{"compound": "low-density a-InGaZnO4 (ρ = 4.75 g/cm³)", "system": "O atom (bonded to 1 In, 1 Ga and 1 Zn; 3.51 Å from the defect) at interstitial H (charge -1; as H on metal; nearest metals Ga at 1.6 Å, In at 2.9 Å, Zn at 2.9 Å, In at 3.1 Å and Zn at 3.1 Å)", "method": "r2SCAN meta-GGA", "remark": "not checked against measurements; a learned potential made the glass; the structure isn't a minimum in HSE06; usually not the lowest form at this charge; includes a lasting rearrangement of the glass; without the cell's charged background, about 0.2 eV higher per unit of positive charge; with the core hole its sign may differ", "initial-state oxygen 1s core-electron binding energy minus its mean value in the film without defects [eV]": -0.24, "O 1s BE shift (initial state only, same atom, defective minus pristine) [eV]": 0.03}